## Fe3Ga2Ge4 (Cmcm)
SevenNet-0 (machine-learned potential) results
remark: doubtful: it relaxed to a cell whose proportions differ from the given one's by over 8%
cell volume per atom: 14 Å^3/atom

## tetragonal RhPdNi2Ge2 (P4mm, no. 99), neutral Pd_Ge center (next to 4 Ni, 4 Pd and 1 Rh), 24-site supercell
LDA results
N(E) within ~0.4 eV of EF: 0.738 states/eV per atom